Computed values

At the DFT-r2SCAN level, tetragonal Au3Ba2GaSn4 [P-4m2, #115] shows a g(EF) of 0.40 per eV per atom.

At the DFT-r2SCAN level, monoclinic MnPaS6Sr2 [P21/c, #14] shows a g(EF) of 0.065 per eV per atom.